formula	theory	remark	intrinsic forward barrier from the minimum immediately before the transition state [eV]	reverse barrier from the local minimum just after the transition state [eV]
reaction Mo(HCl)(NH)* → Mo(NH)* + HCl* on β-Mo2N(001)	non-spin-polarized r2SCAN+rVV10//rev-vdW-DF2	the same calculation in rev-vdW-DF2 missed its lab check; these minima needn't be the lowest	0.380	0.170